DFT results

Task: estimate the DFT-LDA result for KZn2BSe3Cl2 (R32) (remark: without LO-TO splitting).
Answer: highest phonon wavenumber at q = 0 (without LO–TO splitting) 763 cm^-1

Q: What does PET-MAD-S 1.6 (machine-learned potential) give for Ti6Cd2Cu (Fmmm) (+0.75% uniaxial strain along [010]) (remark: without LO-TO splitting)?
A: The highest phonon wavenumber at q = 0 (without LO–TO splitting) is 271 cm^-1.

Task: estimate the PET-OMat-S (machine-learned potential) result for NbW4RuC6 (P-6m2) (remark: without LO-TO splitting).
Answer: highest phonon wavenumber at q = 0 (without LO–TO splitting) 734 cm^-1

Task: estimate the HSE06 hybrid DFT result for Ba3SrNb2O9 (P-3m1) (-3% biaxial strain in the (10-10) plane) (remark: without LO-TO splitting).
Answer: highest phonon wavenumber at q = 0 (without LO–TO splitting) 870 cm^-1

Q: What does r2SCAN meta-GGA give for YAgSe2 (P2/m) (remark: without LO-TO splitting)?
A: The highest phonon wavenumber at q = 0 (without LO–TO splitting) is 208 cm^-1.

Q: What does GAM give for HgCd4STe4 (R3m, no. 160) (remark: without LO-TO splitting)?
A: The highest phonon wavenumber at q = 0 (without LO–TO splitting) is 234 cm^-1.

Q: What does r2SCAN meta-GGA give for CsGaSe2 (C2/c) (at 1 GPa) (remark: without LO-TO splitting)?
A: The highest phonon wavenumber at q = 0 (without LO–TO splitting) is 292 cm^-1.

Q: What does DFT (PBEsol) give for V2Mo3 (R-3m, no. 166) (remark: without LO-TO splitting)?
A: The highest phonon wavenumber at q = 0 (without LO–TO splitting) is 274 cm^-1.

Task: estimate the DFT (PBEsol) result for Hf5C2Ge2Sn (R3m) (remark: without LO-TO splitting).
Answer: highest phonon wavenumber at q = 0 (without LO–TO splitting) 715 cm^-1

Task: estimate the r2SCAN meta-GGA result for LaYMo2N6 (Amm2) (-2.25% biaxial strain in the (010) plane) (remark: without LO-TO splitting).
Answer: highest phonon wavenumber at q = 0 (without LO–TO splitting) 955 cm^-1

Task: estimate the r2SCAN meta-GGA result for NaLiTa2S4 (P-3m1, no. 164) (remark: without LO-TO splitting).
Answer: highest phonon wavenumber at q = 0 (without LO–TO splitting) 431 cm^-1

Q: What does DFT (PBEsol) give for A15 molybdenum (remark: without LO-TO splitting)?
A: The highest phonon wavenumber at q = 0 (without LO–TO splitting) is 280 cm^-1.

Q: What does DFT (PBEsol) give for Lu2Ir3Ga (R-3m, no. 166) (remark: without LO-TO splitting)?
A: The highest phonon wavenumber at q = 0 (without LO–TO splitting) is 300 cm^-1.

Task: estimate the DFT (PBEsol) result for InGa3AsBi3 (Amm2, no. 38) (remark: without LO-TO splitting).
Answer: highest phonon wavenumber at q = 0 (without LO–TO splitting) 213 cm^-1

Q: What does PET-OMat-S+D3(BJ) (machine-learned potential) give for LaScIn2N4 (C2/m) (remark: without LO-TO splitting)?
A: The highest phonon wavenumber at q = 0 (without LO–TO splitting) is 551 cm^-1.

Task: estimate the DFT (PBEsol) result for W4Si3Ge5 (Imm2, no. 44) (P = 10 GPa) (remark: without LO-TO splitting).
Answer: highest phonon wavenumber at q = 0 (without LO–TO splitting) 387 cm^-1

Task: estimate the r2SCAN meta-GGA result for D03 Cu3Al (uniaxial [111] strain of -1.5%) (remark: without LO-TO splitting).
Answer: highest phonon wavenumber at q = 0 (without LO–TO splitting) 321 cm^-1

Task: estimate the SevenNet-0 (machine-learned potential) result for Ti3Mo2Si2C7 (R3m, no. 160) ((0001) plane strained biaxially by -2.25%) (remark: without LO-TO splitting).
Answer: highest phonon wavenumber at q = 0 (without LO–TO splitting) 804 cm^-1

Q: What does HSE12 give for LaSc3S4 (Pm-3m, no. 221) ((001) plane strained biaxially by +1.5%, remaining dimensions unchanged) (remark: without LO-TO splitting)?
A: The highest phonon wavenumber at q = 0 (without LO–TO splitting) is 389 cm^-1.

Task: estimate the DFT (PBEsol) result for CuGaSeTe (I212121, no. 24) ((100) plane strained biaxially by +0.8%) (remark: without LO-TO splitting).
Answer: highest phonon wavenumber at q = 0 (without LO–TO splitting) 219 cm^-1

Task: estimate the PET-OMAD-S (machine-learned potential) result for Pd2AuCu3 (P4/mmm, no. 123) (remark: without LO-TO splitting).
Answer: highest phonon wavenumber at q = 0 (without LO–TO splitting) 216 cm^-1

Q: What does PET-MAD-S 1.6 (machine-learned potential) give for CuInSTe (I212121, no. 24) (remark: without LO-TO splitting)?
A: The highest phonon wavenumber at q = 0 (without LO–TO splitting) is 283 cm^-1.

Task: estimate the rVV10 result for Mo2STe3 (P-3m1, no. 164) ((0001) plane strained biaxially by -1%) (remark: without LO-TO splitting).
Answer: highest phonon wavenumber at q = 0 (without LO–TO splitting) 378 cm^-1

Task: estimate the CHGNet 0.3.0 (machine-learned potential) result for CrB-type yttrium monosilicide (uniaxial [010] strain of -3%) (remark: without LO-TO splitting).
Answer: highest phonon wavenumber at q = 0 (without LO–TO splitting) 237 cm^-1